Computed values

When initially bare a-Al₂O₃ after replacement of 2.7 O/nm² with F (2 F per O replaced) (cell area 1.11 nm²) is calculated with r2SCAN+rVV10 (remark: a rebuilt layer, which a real surface needn't reach; one patch of a glass that a learned potential made; the slab may be too thin), the mean Bader charge before the modification (surface Al bonded to 1 F of the added atoms) is 2.58 e, the mean Bader charge after the modification (surface Al bonded to 1 F of the added atoms) is 2.59 e, the mean length of the intact back bonds to O before the modification (surface Al bonded to 1 F of the added atoms) is 1.826 Å and the mean length of the intact back bonds to O after the modification (surface Al bonded to 1 F of the added atoms) is 1.838 Å.
We ran r2SCAN+rVV10 on SiH2I2 adsorbed on a full inhibitor layer of butanethiol (bound by BuSH → C4H9S* + ½ H2; 5.6 per nm²) on bare TiN(100) (1.78 nm² cell) (remark: not checked against measurements; the reference layer relaxed to a lower form) and found that its molecular adsorption energy (negative if bound) is -0.29 eV.